Computed values

Compound & Case & Method & Remark & Result \\
\hline
the gas-phase reaction SiH3CH2CHCH2 → CH3CHCH2 + SiH2 & - & RPBE//PBE0-D3(BJ) & not checked against measurements & Δ$_r$H(298 K) 202.9 kJ mol⁻¹ \\
gas-phase reaction SiI3OC(CH3)(CHC(CH3)(O)) → CH3CCC(CH3)O + SiI3OH & - & rev-vdW-DF2//PBE0-D3(BJ) & not checked against measurements & Δ$_r$H(298 K) 157.3 kJ mol⁻¹ \\
the gas-phase reaction Ni(MeCp)2 + H2O → Ni(MeCp)(OH) + MeCpH & - & ωB97M(2)//PBE0-D3(BJ) & not checked against measurements & ΔH$_{rxn}$ at 298 K 124.2 kJ mol⁻¹ \\
gas-phase formation of MoO$_2$(SiH$_3$)F and HF from MoO$_2$F$_2$ and SiH$_4$ by silylation & - & PBE0-D3(BJ)//ωB97X-D3(BJ) & not checked against measurements; a species has a lower, rearranged form & Δ$_r$H(298 K) 101.3 kJ mol⁻¹ \\
the gas-phase reaction SiCl3(CH2CH2CH3) + SiH(OSiH3)3 → SiHCl2(CH2CH2CH3) + SiCl(OSiH3)3 & second reactant: a molecular model of a hydride; surface modeled: silica & r²SCAN-D4//ωB97X-D3(BJ) & not checked against measurements & Δ$_r$H(298 K) -7.7 kJ mol⁻¹ \\
gas-phase reaction iPr-dad → CH3CH(CH3)NCHCHN + CH3CHCH3 & iPr-dad: 1,4-diisopropyl-1,4-diazabutadiene & optB88-vdW//PBE0-D3(BJ) & not checked against measurements & Δ$_r$H(298 K) 306.5 kJ mol⁻¹ \\
the gas-phase reaction CH3C(CH2)NC(CH3)NC(CH3)CH3 → CH3C(CH3)NC(CH3)NH + CH2CCH2 & - & CCSD(T)//PBE0-D3(BJ) & not checked against measurements & Δ$_r$H(298 K) 141.6 kJ mol⁻¹ \\
gas-phase reaction CH3CH2CH2N(CH3)CH3 → CH3CH2CH2 + N(CH3)2 & - & PBE0-D3(BJ) & not checked against measurements & Δ$_r$H(298 K) 310.3 kJ mol⁻¹; reaction entropy at 298 K and 1 bar 206 J/(mol K) \\
bimolecular gas-phase exchange WO$_2$Cl$_2$ + Al(CH$_3$)$_3$ → WO$_2$(CH$_3$)Cl + Al(CH$_3$)$_2$Cl & - & PW6B95-D3(BJ)//ωB97X-D3(BJ) & not checked against measurements & Δ$_r$H(298 K) -53.6 kJ mol⁻¹ \\
the gas-phase reaction SiBr2Cl2 → SiBrCl2 + Br & - & rev-vdW-DF2//PBE0-D3(BJ) & - & Δ$_r$H(298 K) 356.0 kJ mol⁻¹ \\
gas-phase reaction Pd(hfac)2 + H2O → Pd(OH)(hfac) + Hhfac & hfac: hexafluoroacetylacetonato & ωB97M-V//PBE0-D3(BJ) & not checked against measurements & ΔH$_{rxn}$ at 298 K 180.4 kJ mol⁻¹; Δ$_r$G (298 K, 1 bar) 157 kJ mol⁻¹; Δ$_r$G (500 K, 1 bar) 139 kJ mol⁻¹; Δ$_r$G (700 K, 1 bar) 121 kJ mol⁻¹ \\
the gas-phase protolysis SiHCl3 + (CH3)2NNH2 → SiCl3NHN(CH3)2 + H2 & - & PW6B95-D3(BJ)//ωB97X-D3(BJ) & - & Δ$_r$H(298 K) -67.0 kJ mol⁻¹ \\